## VO2 (space group P4/nmm)
r2SCAN+U results
formation energy: -2.34 eV/atom
lab value: VO2 (α): formation enthalpy = -713.7 kJ/mol (298 K)

## Pr$_{3}$HfAs$_{2}$F$_{7}$ (space group P6$_{3}$/mmc)
r²SCAN results
formation energy: -3.54 eV/atom

## ScGaTi$_{2}$Ta$_{2}$O$_{12}$ (space group Cmm2)
r²SCAN results
formation energy: -3.13 eV/atom

## AlMoReO$_{6}$ (space group P4$_{2}$nm)
r²SCAN results
formation energy: -2.27 eV/atom

## BaRu$_{4}$O$_{8}$ (space group I4/m)
r²SCAN results
formation energy: -1.44 eV/atom

## Li$_{2}$TiS$_{3}$ (space group R$\bar{3}$)
r²SCAN results
formation energy: -1.54 eV/atom

## MgAuSb (space group P6$_{3}$mc)
r²SCAN results
formation energy: -0.37 eV/atom

## Ag$_{4}$AsSe$_{4}$I (space group I$\bar{4}$)
r²SCAN results
formation energy: -0.16 eV/atom

## Te$_{3}$Se (space group C2/m)
r2SCAN+rVV10 results
formation energy: 0.08 eV/atom

## GeRuTe (space group Pmn21)
optB86b-vdW results
formation energy: -0.20 eV/atom

## YTa$_{2}$NbO$_{6}$ (space group Cmcm)
PBEsol results
formation energy: -2.85 eV/atom

## CaMo$_{2}$O$_{4}$ (space group P$\bar{1}$)
HSE06 results
formation energy: -2.19 eV/atom

## Mn$_{3}$FeNi$_{6}$ (space group Cm)
r²SCAN results
formation energy: -0.14 eV/atom

## K$_{3}$NbO$_{4}$ (space group P2/c)
r2SCAN+rVV10 results
formation energy: -2.37 eV/atom

## CuSiB$_{6}$ (space group Pbca), spin polarisation off
HSE06 results
formation energy: 0.00 eV/atom

## IrSiS (space group P21/c)
r2SCAN+rVV10 results
formation energy: -0.65 eV/atom

## Ba$_{2}$CuF$_{6}$ (space group Cmce)
r2SCAN+U+rVV10 results
formation energy: -3.48 eV/atom

## PdGaAs (space group F$\bar{4}$3m)
r²SCAN results
formation energy: -0.30 eV/atom

## K$_{2}$B$_{2}$OS$_{4}$ (space group Pbcn)
HSE06 results
formation energy: -1.17 eV/atom

## lanthanum lutetium oxide (space group Pnma)
r²SCAN results
formation energy: -3.78 eV/atom

## Ca3In2Si3O12 (space group Ia-3d)
r²SCAN results
formation energy: -2.94 eV/atom

## TlW$_{3}$Re$_{3}$Se$_{8}$ (space group R3)
HSE06 results
formation energy: -0.45 eV/atom

## AcSb (space group Fm$\bar{3}$m)
r2SCAN+rVV10 results
formation energy: -1.50 eV/atom

## Sc$_{2}$GeSi (space group Amm2)
r2SCAN+rVV10 results
formation energy: -0.90 eV/atom